DFT results

| compound | symmetry | system | theory | remark | result |
|---|---|---|---|---|---|
| low-density amorphous InGaZnO4 (5.24 g/cm³) | - | Ga atom (bonded to 5 O at 1.88 to 1.97 Å), non-defective cell, melt-quench realization 8 | r2SCAN meta-GGA | such values missed their lab check; a learned potential made the glass | quadrupole coupling C_Q of ⁷¹Ga 9.6 MHz; field-gradient asymmetry η 0.60 |
| bare TiN(100) vs. amorphous HfO2 (6.7 OH nm⁻²) | - | initial uptake of tetrakis(dimethylamido)hafnium after the inhibitor 3-hexyne (100 Pa; a full layer wherever it stays), p_precursor = 10 Pa | transition-state theory on rev-vdW-DF2//r²SCAN+rVV10 (no better than guessing on published processes) | this method missed its lab check on sticking probabilities; first steps on ideal surfaces, not a film's selectivity; one patch of a glass that a learned potential made; this approach missed its lab check on selectivity; uptake on TiN(100) is rough | log10 of the uptake rate on TiN(100) over that on HfO2 (150 °C) 0.0; log10 of the uptake rate on TiN(100) over that on HfO2 (250 °C) 0.0; log10 of the uptake rate on TiN(100) over that on HfO2 (350 °C) -20.6 |
| intermediate in the aqueous cleavage of the B-O bond of [B(OH)F2-OSiH3]⁻ (a cluster model of borosilicate glass) by HF2⁻ | - | 3 further explicit waters, etchant at 1 mol/L, dissociative path; at this point: with the bond broken and nothing in its place | ωB97M-V/SMD//B3LYP-D4 | continuum solvation is poor at so high a charge | intrinsic atomic orbital charge on the central B 1.12 e; intrinsic atomic orbital charge on the leaving O -0.93 e |
| orthorhombic intermetallic RhSn2 | Cmce, #64 | r²SCAN geometry, b < c < a setting | HSE06 + Boltzmann transport with a constant relaxation time | the same calculation in r2SCAN missed its lab check on Hall coefficients for a constant mean free path; so anisotropic that a polycrystal's value can lie far from the mean | ordinary weak-field Hall coefficient at 295 K (negative if electron-like) (field along a) -2.54 ×10⁻¹⁰ m³/C; ordinary weak-field Hall coefficient at 295 K (negative if electron-like) (field along b) 7.11 ×10⁻¹⁰ m³/C; ordinary weak-field Hall coefficient at 295 K (negative if electron-like) (field along c) 5.07 ×10⁻¹⁰ m³/C; ordinary weak-field Hall coefficient at 295 K (negative if electron-like) (averaged over directions) 3.21 ×10⁻¹⁰ m³/C |
| hexagonal Os | P6_3/mmc, #194 | free-standing [2-1-10] NW (diameter 0.44 nm), 3 atoms per unit cell | RPBE on rescaled r²SCAN geometries | not checked against measurements | excess energy over the bulk crystal (0 K) 2.803 eV/atom; excess energy per nominal surface area (0 K) 3.48 J/m² |
| activated complex of the gas-phase reaction in which SiH4 silylates RuCl2(CO)3 to yield Ru(SiH3)Cl(CO)3 and HCl | - | reaction path with spin multiplicity 1 | ωB97X-D3(BJ) | - | H-Cl distance (forming bond) 1.60 Å; H-Cl Mayer bond order (forming bond) 0.41 |
| wz-AlN:Mg,Ta with 16.7% Mg and 8.33% Ta as percentages of all cation sites | - | (0001) growth plane, -1% biaxial strain, one quasi-random Al36Mg8Ta4N48 simulation cell, free of domain walls | r2SCAN meta-GGA | the same calculation in r2SCAN+rVV10 missed its lab check | piezoelectric constant d33,f of a clamped film (along its normal) 4.83 pm/V |
| elementary step NHNH* → 2NH* on the Mo(110) surface | - | - | r²SCAN+rVV10//rev-vdW-DF2 | the same calculation in rev-vdW-DF2 missed its lab check | activation barrier from the adsorbed reactant 0.25 eV; energy of the transition state relative to the gas-phase reactant -3.75 eV |
| electron-induced heterolytic dissociation SiCl2(AsH3) → SiCl2⁻ + AsH3⁺ in the gas phase | - | - | B2GP-PLYP-D3(BJ)//ωB97X-D3(BJ) | not checked against measurements | thermochemical threshold energy at 0 K 8.74 eV |
| 4H-SiC | - | P_i, 4H host, defect charge +3 | HSE06 hybrid DFT | from a small supercell, whose images affect the defect strongly | on-site force constant of P (softest direction) 22.9 eV/Å²; on-site force constant of P (intermediate direction) 27.8 eV/Å²; on-site force constant of P (stiffest direction) 27.8 eV/Å² |
| gaseous nPr | - | name: propyl radical | ωB97X-D3(BJ) | - | least positive Hirshfeld charge on one CH2 group -0.01 e; most positive Hirshfeld charge on one CH2 group 0.00 e; Hirshfeld charge on the CH3 group 0.01 e; lowest Hirshfeld spin population on one CH2 group 0.14; highest Hirshfeld spin population on one CH2 group 0.85; Hirshfeld spin population on the CH3 group 0.02 |
| bare Ru(0001) slab | - | reaction [C5H5N]* + Ru(tmm)(CO)3 → [C5H5N]Ru(tmm)(CO)2* + CO (Ru(tmm)(CO)3 = tricarbonyl(trimethylenemethane)ruthenium) at a full inhibitor layer of pyridine (bound by pyridine → pyridine*; 2.5 per nm²), 1.57 nm² surface unit cell | r²SCAN+rVV10 | an unconfirmed saddle | reacting Ru-N distance at the transition state 2.91 Å; reacting Ru-C distance at the transition state 2.72 Å |
| the gas-phase dissociation AlH3(NCMe)⁺ → AlH3⁺ + MeCN | - | NCMe: acetonitrile | ωB97M-V//ωB97X-D3(BJ) | not checked against measurements | dissociation energy at 0 K 2.74 eV |
| ferroelectric LiTaO3 | - | Mo_Ta | r²SCAN with HSE06 band edges | a further charge may be stable | highest stable charge 1 e; lowest stable charge -2 e |
| clean TiN(100) versus NH2/NH-terminated amorphous Si3N4 (4.3 and 4.3 nm⁻², respectively) | - | initial uptake of tricarbonyl(trimethylenemethane)ruthenium after the inhibitor trimethoxy(propyl)silane (100 Pa; a full layer wherever it stays), p_precursor = 10 Pa | transition-state theory on rev-vdW-DF2//r²SCAN+rVV10 (no better than guessing on published processes) | this method missed its lab check on sticking probabilities; first steps on ideal surfaces, not a film's selectivity; one patch of a glass that a learned potential made; the limits are for a further step that takes 1 s or no time; the slab has a lower form; this approach missed its lab check on selectivity | lower limit of log10 of the uptake rate on TiN(100) over that on Si3N4 (150 °C) 3.8; lower limit of log10 of the uptake rate on TiN(100) over that on Si3N4 (250 °C) 0.6; lower limit of log10 of the uptake rate on TiN(100) over that on Si3N4 (350 °C) -1.6; upper limit of log10 of the uptake rate on TiN(100) over that on Si3N4 (150 °C) 13.7; upper limit of log10 of the uptake rate on TiN(100) over that on Si3N4 (250 °C) 12.0; upper limit of log10 of the uptake rate on TiN(100) over that on Si3N4 (350 °C) 9.7 |
| TaCl3(OH) + Cl⁻ channel of DEA to gaseous TaCl4(OH) | - | - | ωB97M-V//ωB97X-D3(BJ) | not checked against measurements | thermochemical threshold energy at 0 K 0.16 eV |